crystal	case	method	remark	intrinsic-atomic-orbital (IAO) charge of F (ground state) [e]
amorphous Al2O3 film on amorphous InGaZnO4	added F atom (bonded to 1 Zn at 2.02 Å and 1 In at 2.12 Å with an angle of 100°; 6.0 Å into the amorphous InGaZnO4 from the interface) at an O vacancy with added F (charge +1; 6.0 Å into the amorphous InGaZnO4 from the interface) in a stack	HSE06	one small model of the interface; includes a wider rearrangement of the stack	-0.61